DFT results

Formula  Space group  Case  Functional  Remark  Result
clean Si(100)-p(2×2) buckled-dimer surface after addition of 8.5 F atoms per nm²  -  recoil ejection of F from the surface, kick along the outward normal to the F atom, which has 1 F-Si bond to the surface and is outermost, 1.18 nm² cell at 0 K, one trajectory after a recoil of 6.833 eV  r2SCAN molecular dynamics  -  gain in potential energy (at 6.78 fs) 1.71 eV; gain in potential energy (at 15.08 fs) 3.47 eV; gain in potential energy (at 25.89 fs) 4.72 eV; gain in potential energy (at 37.49 fs) 5.45 eV; gain in potential energy (at 54.84 fs) 5.85 eV; gain in potential energy (at 74.4 fs) 5.93 eV
m-ZrO2 (space group P21/c) with substitutional Nb at 12.5% of cation sites and N at 6.25% of anion sites  -  stress-free, one quasi-random Zr28Nb4O60N4 cell  HSE06 on r2SCAN+rVV10 geometries  not checked against measurements  energy relative to the polar Pca21 phase -73.2 meV per formula unit
the bcc Mo(001) / 15.1 O atoms per nm² / bcc Mo(001) junction  -  listed from the bottom up, close-packed rows parallel  r²SCAN  this method missed its lab check; an idealized interface; it has moments that may be an artifact; a lower structure may exist  work of separation (at the weakest cut) 2.54 J/m²
gaseous LaCl2(SMe)  -  -  PBE0-D3(BJ)  -  shortest La-Cl distance (centre to ligand) 2.583 Å; longest La-Cl distance (centre to ligand) 2.602 Å; La-S distance (centre to ligand) 2.641 Å; intrinsic atomic orbital charge on the central La 1.12 e; Bader charge on the central La 2.04 e
gas-phase ligand-exchange reaction SiCl(CH3)3 + BH3 → SiHCl(CH3)2 + BH2CH3  -  -  transition-state theory with Eckart tunneling on PBE0-D3(BJ)//ωB97X-D3(BJ)  not checked against measurements  log10 of the rate constant in cm³ molecule⁻¹ s⁻¹ (100 °C, high-pressure limit) -18.5; log10 of the rate constant in cm³ molecule⁻¹ s⁻¹ (200 °C, high-pressure limit) -17.6; log10 of the rate constant in cm³ molecule⁻¹ s⁻¹ (300 °C, high-pressure limit) -16.9; log10 of the rate constant in cm³ molecule⁻¹ s⁻¹ (400 °C, high-pressure limit) -16.4
ScF3(100) at its sixfold site  -  reaction Sc* + 3 F* → Sc vacancy + ScF3(g) at a top Sc atom (originally bonded to 6 F), 1.62 nm² cell  HSE06-D3(BJ)//r2SCAN+rVV10  not checked against measurements; includes a rearrangement of the surface; the vacancy's form may be peculiar to r2SCAN+rVV10  desorption energy of the etch product 5.08 eV
gas-phase dissociation Co(C2Me2)(CO)(NO)⁻ → Co(CO)(NO)⁻ + MeC≡CMe  -  C2Me2: 2-butyne  ωB97M-V//ωB97X-D3(BJ)  not checked against measurements; the double hybrid and the other functionals disagree; spin-contaminated  dissociation energy at 0 K 0.60 eV
Pt5TlP  P4/mmm, #123  r2SCAN structure  PBEsol + Boltzmann transport with a constant mean free path  the same calculation in r2SCAN missed its lab check; a component's sign depends on the scattering that is assumed  ordinary weak-field Hall coefficient at 295 K (negative if electron-like) (field along a) -1.01 ×10⁻¹⁰ m³/C; ordinary weak-field Hall coefficient at 295 K (negative if electron-like) (field along c) 18.9 ×10⁻¹⁰ m³/C; ordinary weak-field Hall coefficient at 295 K (negative if electron-like) (averaged over directions) 5.63 ×10⁻¹⁰ m³/C
amorphous HfO2 with 6.7×10¹⁴ OH/cm²  -  tricarbonyl(trimethylenemethane)ruthenium adsorbed on a full inhibitor layer of butanethiol (bound by BuSH + OH* → C4H9S* + H2O; 3.3 per nm²), 1.19 nm² cell  ωB97M-V//r2SCAN+rVV10  not checked against measurements; one patch of a glass that a learned potential made  molecular adsorption energy (negative if bound) -0.79 eV
solid Zr(C14H24N)(C7H7) (C14H24N has SMILES Cc1c(C(C)(C)C)[n-]c(C(C)(C)C)c1C, C7H7 has SMILES C1=CC=C[CH-]C=C1)  -  molecular crystal, space group P212121, 4 formula units per primitive cell  rev-vdW-DF2  -  mean Zr-N bond length 2.334 Å; mean Zr-C bond length 2.415 Å; shortest intermolecular H-H contact 2.24 Å; shortest intermolecular C-H contact 2.82 Å; shortest intermolecular C-C contact 3.50 Å
amorphous In-Ga-Zn oxide (In:Ga:Zn = 10:1:1)  -  In atom (neighbours O at 2.12, 2.14, 2.16, 2.18 and 2.63 Å; H at 1.92 Å; nearest metal Ga at 3.11 Å; 1.92 Å from the defect) at interstitial H (charge -1; as H on metal; nearest metals In at 1.9 Å, In at 2.0 Å, Ga at 2.8 Å, Ga at 3.0 Å and In at 3.1 Å)  r²SCAN  not checked against measurements; a learned potential made the glass; usually not the lowest form at this charge; without the cell's charged background, about 0.2 eV higher per unit of positive charge; with the core hole its sign may differ  initial-state In 1s binding-energy shift (relative to its element's mean in the defect-free film) 0.33 eV; initial-state In 1s binding-energy shift (relative to the same atom without the defect) 0.12 eV
amorphous Ta2O5 with 4.7×10¹⁴ OH/cm²  -  reaction O-[C3H9Si]* + Ru(EtCp)2 → O-Ru(EtCp)* + [C3H9Si]EtCp (Ru(EtCp)2 = bis(ethylcyclopentadienyl)ruthenium) at a full inhibitor layer of (dimethylamino)trimethylsilane (bound by SiMe3(NMe2) + H* → SiC3H9* + C2H7N; 3.9 per nm²), less one molecule per cell,, 1.27 nm² cell, gas at 10 Pa  transition-state theory on rev-vdW-DF2//r2SCAN+rVV10  not checked against measurements; a higher saddle may lie on the way; crowded by its periodic images; from a constrained structure, not a true saddle; one patch of a glass that a learned potential made; the slab has a lower form; with estimated vibrations  log10 of the rate constant of the reaction from the adsorbed state in s⁻¹ (250 °C) -17.3
gaseous triazole  -  name: 1,2,4-triazole  CCSD(T)//ωB97X-D3(BJ)  -  vertical ionization energy 10.42 eV; adiabatic ionization energy 9.94 eV
osmium  P63/mmc, #194  coherent twin interface on the (10-12) plane  r²SCAN  rough  expansion normal to the fault 0.10 Å
the Σ9 (111)/(-1-15)[1-10] asymmetric tilt grain boundary in rock-salt TaC  -  -  RPBE  not checked against measurements  work of separation 3.40 J/m²
IGZO  P2/m, #10  fluorine in an interstitial position adjacent to hydrogen in an interstitial position (F_i–H_i), Ga and Zn ordered in rows, charge +1, spin 1/2, about C1 symmetry, nucleus: H with 1 O at 0.97 Å, part of the defect, 5.74 Å from the atom with the most spin  PBEsol on HSE06 geometries  a lower, rearranged state exists  isotropic ¹H hyperfine coupling a -0.24 MHz; axial ¹H hyperfine coupling b (A∥ = a + 2b) 0.82 MHz; net spin on the atom (in its Voronoi cell) 0.000 electrons
interstitial H2 molecule in a-InGaZnO of composition In:Ga:Zn = 4:1:1  -  -  HISS  a learned potential made the glass; not checked against measurements  standard deviation over sites beside voids of the lowest single-hop barrier (charge 0, from H2 to one H on metal and a hydroxyl) 0.26 eV; standard deviation over sites beside voids of the lowest single-hop barrier (charge 0, H2 moves to another place) 0.57 eV
slab model of the monoclinic Hf0.5Zr0.5O2 (-101) surface (P21/c, free-standing, 10 cation layers)  -  Hf and Zr in alternate planes, bare  r2SCAN+rVV10  not checked against measurements  surface stress along the cell's 5.21 Å edge (positive if tensile) -2.39 N/m; surface stress perpendicular to the cell's 5.21 Å edge (positive if tensile) 4.90 N/m; magnitude of the shear surface stress along the cell's 5.21 Å edge 0.01 N/m
pristine GaN(10-10)  -  etch step CHF3(g) → CF2 (near the surface, with no covalent bond to it) + F (on 1 Ga) + H (on 1 N) (CHF3 breaking its C-F bond), 0.99 nm² cell  transition-state theory on rev-vdW-DF2//r2SCAN+rVV10  not checked against measurements  log10 of the rate of crossing the barrier in s⁻¹ (from the gas at 1 Torr, per free site, 25 °C) 0.8; log10 of the rate of crossing the barrier in s⁻¹ (from the gas at 1 Torr, per free site, 250 °C) 1.5; log10 of the rate of crossing the barrier in s⁻¹ (from the gas at 1 Torr, per free site, 600 °C) 2.1; log10 of the rate constant of crossing the barrier in s⁻¹ (from the adsorbed state, 25 °C) 5.2; log10 of the rate constant of crossing the barrier in s⁻¹ (from the adsorbed state, 250 °C) 8.5; log10 of the rate constant of crossing the barrier in s⁻¹ (from the adsorbed state, 600 °C) 10.3
α-cristobalite SiO2(101) with 4.9 single silanols per nm²  -  etch step (*O)3Zr(OH) + HF(g) → (*O)3ZrF + H2O(g) (HF replacing OH; Zr in place of the reacting Si atom), 1.63 nm² cell  RPBE//r2SCAN+rVV10  r2SCAN+rVV10 missed its lab check on barriers; a barrierless path may exist; a higher saddle may lie on the way; the saddle covers only a later part of the step; the saddle covers only part of the step  reverse barrier (from the adsorbed products) 0.13 eV
NiCl(ads) on (Al,Ni)-terminated NiAl(110) with Al(CH3)(ads) already present at 7.5 nm⁻²  -  0.94 nm² cell  rev-vdW-DF2  the layer rearranges into a higher form than its reference, and a lower one may exist; an adsorbed state may be short-lived  net Bader charge on the adsorbate -1.45 e; work function change on adsorption 0.15 eV; highest harmonic wavenumber of the adsorbate 241 cm-1
Ti substituting for Mo adjacent to V_Te in free-standing monolayer 2H-MoTe2  -  -  dielectric-dependent range-separated hybrid r2SCAN  such values missed their lab check  transition level above valence band (+1/0) 0.23 eV; transition level below conduction band (+1/0) 1.67 eV; transition level relative to the vacuum level (+1/0) -5.17 eV; transition level above valence band (0/-1) 0.91 eV; transition level below conduction band (0/-1) 1.00 eV; transition level relative to the vacuum level (0/-1) -4.49 eV
Mo(110)/a-Al2O3/Mo(110) stack with 6.2 extra O atoms per nm²  -  O atom (bonded to 3 Al at 1.72 to 1.82 Å; 2.4 Å from the defect's centre; 3.5 Å into the amorphous Al2O3 from the electrode's outer plane) at an O vacancy (3.9 Å into the amorphous Al2O3 from the electrode's outer plane) in a stack  r2SCAN ΔSCF  atoms' shifts narrowly missed their lab check; one small model of the interface; the stack has a lower, rebuilt form; includes a wider rearrangement of the stack; the shift's zero is unsure by a few tenths of an eV  core-level O 1s binding-energy shift (relative to the mean line 3 to 5.5 Å from the metal in the amorphous Al2O3 without the defect) 0.75 eV
C  Fd-3m  O on C's site, charge -1, spin 1/2, about Cs symmetry, nucleus: C with 4 C at 1.54 to 1.55 Å, 2.51 Å from the atom with the most spin, mean of 2 alike  DD-PBE0 on HSE06 geometries  -  isotropic ¹³C hyperfine coupling a 17.2 MHz; axial ¹³C hyperfine coupling b (A∥ = a + 2b) 1.39 MHz; net spin on the atom (in its Voronoi cell) 0.008 electrons